First-principles data

Task: estimate the r²SCAN+U result for CoTiTaO6 [P42nm].
Answer: electron effective mass for density of states calculations 1.0 mₑ, effective density of states at the conduction band edge at room temperature 2.6e+19 cm⁻³, energy difference between the first and second conduction bands 0.43 eV, effective mass (holes) 2.0 mₑ, density of states effective mass of holes 2.1 mₑ and effective valence band density of states (300 K) 7.5e+19 cm⁻³

Task: estimate the r²SCAN result for Ca4Nb2O9 [P1].
Answer: electron effective mass for density of states calculations 3.2 mₑ, effective density of states at the conduction band edge at room temperature 1.4e+20 cm⁻³, energy difference between the first and second conduction bands 0.38 eV, effective mass (holes) 4.3 mₑ, density of states effective mass of holes 4.1 mₑ and effective valence band density of states (300 K) 2.1e+20 cm⁻³

Task: estimate the r²SCAN+rVV10 result for Tl2ZnI4 [P21].
Answer: electron effective mass for density of states calculations 1.3 mₑ, effective density of states at the conduction band edge at room temperature 3.7e+19 cm⁻³, energy difference between the first and second conduction bands 0.02 eV, effective mass (holes) 1.3 mₑ, density of states effective mass of holes 3.0 mₑ and effective valence band density of states (300 K) 1.3e+20 cm⁻³

Q: What does r²SCAN give for Rb4IO5 [I4]?
A: The electron effective mass for density of states calculations is 3.8 mₑ, the effective density of states at the conduction band edge at room temperature is 1.9e+20 cm⁻³, the gap to the next-higher conduction band in the same spin channel is 2.86 eV, the effective mass (holes) is 26 mₑ, the density of states effective mass of holes is 18 mₑ and the effective valence band density of states (300 K) is 1.9e+21 cm⁻³.

Task: estimate the r²SCAN+rVV10 result for CsScP2Se4S3 [C2].
Answer: electron effective mass for density of states calculations 1.3 mₑ, effective density of states at the conduction band edge at room temperature 3.8e+19 cm⁻³, energy difference between the first and second conduction bands 0.47 eV, effective mass (holes) 2.0 mₑ, density of states effective mass of holes 3.2 mₑ and effective valence band density of states (300 K) 1.4e+20 cm⁻³

Q: What does r²SCAN+U give for AgCrF4 [Pmna]?
A: The electron effective mass for density of states calculations is 4.5 mₑ, the effective density of states at the conduction band edge at room temperature is 2.4e+20 cm⁻³, the gap to the next-higher conduction band in the same spin channel is 0.13 eV, the effective mass (holes) is 8.0 mₑ, the density of states effective mass of holes is 8.7 mₑ and the effective valence band density of states (300 K) is 6.4e+20 cm⁻³.

Q: What does r²SCAN+rVV10 give for C12H8Cl2N4Ni [P21/c]?
A: The electron effective mass for density of states calculations is 4.6 mₑ, the effective density of states at the conduction band edge at room temperature is 2.5e+20 cm⁻³, the gap to the next-higher conduction band in the same spin channel is 0.00 eV, the energy offset to the CBM of the other spin channel is 0.01 eV, the effective mass (holes) is 12 mₑ and the density of states effective mass of holes is 5.2 mₑ.

Task: estimate the r²SCAN+rVV10 result for Ag2WSe4 [I-42m].
Answer: electron effective mass for density of states calculations 1.9 mₑ, effective density of states at the conduction band edge at room temperature 6.5e+19 cm⁻³, energy difference between the first and second conduction bands 0.02 eV, effective mass (holes) 1.1 mₑ, density of states effective mass of holes 3.2 mₑ and effective valence band density of states (300 K) 1.4e+20 cm⁻³